Calculated properties

formula, symmetry, theory, linear pressure coefficient of E_g [meV/GPa], computed ∂E_g/∂(ln V) [eV], computed slope of the minimum direct gap vs. ln(V/V_0) [eV], bulk modulus [GPa]
PbGaF5, "I4/m, no. 87", DFT-r2SCAN, 10.5, -0.63, -0.84, 59.5